Crystal, Symmetry, Functional, Lowest Γ-point phonon frequency excluding acoustic modes (imaginary reported as negative) [cm-1]
ordered Si0.5Sn0.5, P63mc, DFT-LDA, 37.44